Computed values

- Si-I, carbon–nitrogen complex (C_Si–Nᵢ), charge 0, C1 symmetry, local vibrational mode: the highest of 5: HSE06 at r2SCAN's lattice harmonic vibrational frequency (64-site supercell, single k-point) 872 1/cm
- amorphous SiO2 with 4.1 OH per nm², band of the symmetric C-H stretch of CH2 bonded to two C (mixed with the symmetric C-H stretch of CH2 bonded to C and Si; one mode per cell) at the reacting site after the step O-H* + Si(nPr)Cl3 → O-Si(nPr)Cl2* + HCl, 1.5 nm² cell: r2SCAN+rVV10 (remark: such values missed their lab check in r2SCAN+rVV10; one small patch, and a learned potential made the glass; the product may have lower forms) harmonic vibrational frequency 3010 1/cm, Morse-corrected vibrational frequency 2879 1/cm, harmonic wavenumber with deuterium substituted for hydrogen 2189 1/cm